Calculated properties

| Compound | System | Method | Remark | Result |
|---|---|---|---|---|
| Ni(Me-amd)2 adsorbed on Al/Ni-terminated NiAl(110) precovered with 2.4 Me-amd per nm² | 1.64 nm² cell, Me-amd: N,N'-dimethylacetamidinate | rev-vdW-DF2 | an adsorbed state may be short-lived | r(C–C) within the adsorbate 1.51 Å |
| Co(tmeda)Cl2 adsorbed on Si-terminated CoSi2(111) precovered with 6.1 Co per nm² | 1.49 nm² cell, tmeda: tetramethylethylenediamine | rev-vdW-DF2 | an adsorbed state may be short-lived | r(C–C) within the adsorbate 1.51 Å; longest cobalt-chlorine bond length in the adsorbate 2.60 Å |